Computed values

At the MACE-MPA-0+D3(BJ) (machine-learned potential) level, CsRbAs$_{2}$O$_{4}$ in Pmc2$_{1}$ shows a shear sound speed (polycrystalline) of 1.390 km s⁻¹ and a Debye temperature (elastic) of 167.4 K.
According to PET-MAD-S 1.6 (machine-learned potential), In$_{2}$Al$_{2}$Se$_{3}$S$_{3}$ in C2 has a shear sound speed (polycrystalline) of 2.517 km s⁻¹ and a Debye temperature (elastic) of 302.9 K.
At the SevenNet-l3i5 (machine-learned potential) level, Ta$_{3}$Nb$_{3}$HgSn in R3 shows a shear sound speed (polycrystalline) of 1.764 km s⁻¹ and a Debye temperature (elastic) of 223.1 K.
According to PBE, K4Na2Al2AsP3 in Cm has a shear sound speed (polycrystalline) of 2.670 km s⁻¹ and a Debye temperature (elastic) of 295.8 K.
At the SevenNet-0 (machine-learned potential) level, Li$_{4}$CuAgAu$_{2}$O$_{4}$ in Fmm2 shows a shear sound speed (polycrystalline) of 1.826 km s⁻¹ and a Debye temperature (elastic) of 258.4 K.
At the r2SCAN level, HfZrTiGeO8 in I-4 shows a shear sound speed (polycrystalline) of 2.881 km s⁻¹ and a Debye temperature (elastic) of 441.9 K.
At the MACE-MPA-0 (machine-learned potential) level, Ag3Pd in Pm-3m shows a shear sound speed (polycrystalline) of 1.873 km s⁻¹ and a Debye temperature (elastic) of 242.3 K.
At the PET-MAD-S 1.6 (machine-learned potential) level, Ga$_{4}$Sc$_{3}$AlP$_{8}$ in Fmm2 shows a shear sound speed (polycrystalline) of 2.693 km s⁻¹ and a Debye temperature (elastic) of 320.1 K.
At the r2SCAN+rVV10 level, Ti2CN in P4/mmm shows a shear sound speed (polycrystalline) of 6.418 km s⁻¹ and a Debye temperature (elastic) of 988.1 K.
At the PET-OMat-S (machine-learned potential) level, AuCoNi$_{2}$Sn$_{4}$ in P2/m shows a shear sound speed (polycrystalline) of 1.974 km s⁻¹ and a Debye temperature (elastic) of 248.3 K.
According to PET-OMat-S (machine-learned potential), Hf$_{3}$Zr$_{3}$C$_{2}$N$_{4}$ in Pm has a shear sound speed (polycrystalline) of 3.854 km s⁻¹ and a Debye temperature (elastic) of 552.4 K.
At the MACE-MPA-0 (machine-learned potential) level, Li$_{10}$PNCl$_{4}$ in Pm shows a shear sound speed (polycrystalline) of 3.321 km s⁻¹ and a Debye temperature (elastic) of 432.8 K.
At the MACE-MPA-0 (machine-learned potential) level, ScInCd$_{2}$Al$_{2}$O$_{8}$ in Pm shows a shear sound speed (polycrystalline) of 2.768 km s⁻¹ and a Debye temperature (elastic) of 401.2 K.
According to PET-OMAD-S (machine-learned potential), In$_{2}$Al$_{2}$As$_{3}$Sb in Amm2 has a shear sound speed (polycrystalline) of 2.354 km s⁻¹ and a Debye temperature (elastic) of 260.9 K.
According to MACE-MPA-0 (machine-learned potential), ScBiAl$_{2}$O$_{6}$ in R3 has a shear sound speed (polycrystalline) of 3.723 km s⁻¹ and a Debye temperature (elastic) of 557.1 K.
According to PBE, ordered AlAs$_{0.5}$Sb$_{0.5}$ in Pmn2$_{1}$ has a shear sound speed (polycrystalline) of 2.935 km s⁻¹ and a Debye temperature (elastic) of 324.7 K.
At the MACE-MPA-0 (machine-learned potential) level, Pb2GeSi3C6 in P31m shows a shear sound speed (polycrystalline) of 3.524 km s⁻¹ and a Debye temperature (elastic) of 490.6 K.
According to MACE-MPA-0 (machine-learned potential), hexagonal YMn₆SnGe₅ in P-6m2 has a shear sound speed (polycrystalline) of 3.210 km s⁻¹ and a Debye temperature (elastic) of 425.3 K.
At the MACE-MPA-0 (machine-learned potential) level, Mg$_{5}$ZnGaAl$_{3}$O$_{12}$ in Cm shows a shear sound speed (polycrystalline) of 3.610 km s⁻¹ and a Debye temperature (elastic) of 543.4 K.
According to PET-OMat-S (machine-learned potential), RuIrPtNiAl$_{4}$ in Pmmm has a shear sound speed (polycrystalline) of 2.899 km s⁻¹ and a Debye temperature (elastic) of 405.8 K.
According to r2SCAN, Sc$_{4}$Pd$_{3}$PtSb$_{4}$ in P$\bar{4}$3m has a shear sound speed (polycrystalline) of 2.626 km s⁻¹ and a Debye temperature (elastic) of 314.9 K.
According to MACE-MPA-0 (machine-learned potential), MgCd$_{3}$Zn$_{2}$O$_{6}$ in Cm has a shear sound speed (polycrystalline) of 2.473 km s⁻¹ and a Debye temperature (elastic) of 361.5 K.
At the PET-MAD-S 1.6 (machine-learned potential) level, Hf3ZrSi4C8 in Cm shows a shear sound speed (polycrystalline) of 2.936 km s⁻¹ and a Debye temperature (elastic) of 421.2 K.
According to PET-OMat-S (machine-learned potential), Ta$_{3}$NbW$_{2}$C$_{6}$ in P$\bar{6}$2m has a shear sound speed (polycrystalline) of 3.568 km s⁻¹ and a Debye temperature (elastic) of 527.5 K.